Crystal, Space group, Functional, Hole mass (in the ab plane) [m_e]
tetragonal Fr3Sn2Br7, "I4/mmm, No. 139", r²SCAN+rVV10, 0.10